Computed values

Formula	Space group	Case	Theory	Remark	Result
CdMg2O3	P3m1	-	TM	-	volume 13 Å3/atom
Mo2Si	I4/mcm	-	SCAN	-	volume 14 Å3/atom
Nb₂Mo₂CN₂	Imm2	-	r2SCAN+SOC	-	volume 12 Å3/atom
B4P3Sb	Amm2	+0.75% uniaxial strain along [001]	DFT (r2SCAN)	-	volume 13 Å3/atom
BaSrBiF	P4/nmm	-	PBEsol+D3	-	hole conductivity effective mass (directional harmonic mean) 0.522 m_e; polycrystalline shear modulus in the Voigt-Reuss-Hill approximation 14.11 GPa; Hill Young's modulus E_H 36.91 GPa; C11 49.41 GPa; C12 23.98 GPa
TiSi₃C₄	Pmm2	-	DFT (LDA)	-	volume 11 Å3/atom
AgGaSe₂O₈	C2/m	-3% biaxial strain parallel to (001), zero out-of-plane strain	hybrid DFT (HSE06)	-	computed E_g (direct) 3.441 eV
CsNa4CuO2Se	P4/mmm	-	PBEsol+U	-	hole conductivity effective mass (directional harmonic mean) 0.564 m_e
Y₃AlSe₂	C2/m	-	DFT-PBEsol	-	DOS within ~0.4 eV of E_F 0.288 states/eV per atom; highest phonon frequency at q = 0 for the cell used in the calculation 301.5 1/cm
TiV2WN4	P3m1	-	DFT (r2SCAN)	doubtful	electrical resistivity at 300 K 45 uOhm cm
NaCdIrH₆	F-43m	pressure: 5 GPa	HISS+SOC	-	lowest optical-branch frequency at the BZ center (negative for an imaginary mode) 91.52 1/cm
YHfNi	P4/nmm	-	LDA (VWN)	-	DOS within ~0.2 eV of E_F 0.963 states/eV per atom